Simulation summary

Formula & Symmetry & Theory & Remark & Energy of mixing from InGa5Sb3As3 and InGa5Sb3Bi3 in the Pmm2 structure [meV/atom] \\
\hline
InGa$_{5}$Sb$_{3}$BiAs$_{2}$ & No. 6 & DFT (LDA) & doubtful: it includes the strain energy of another functional's geometry & 5.976 \\